First-principles data

LAK run on NaAsF6 (sodium hexafluoroarsenate), (001) film, thickness t ≈ 8 Å (ordered-cell indices), Br substitution at the outermost F sites finished: theoretical energy band gap = 3.74 eV